- L12 Pt₃Mn(111) (Pm-3m), 4.5 Å film: PBEsol (remark: doubtful: it includes the strain energy of another functional's geometry) surface energy 2.14 J m-2
- In4AlP4Sb (I-4), (100) surface, 18.7 Å film: MACE-MPA-0 (machine-learned potential) surface energy 0.72 J m-2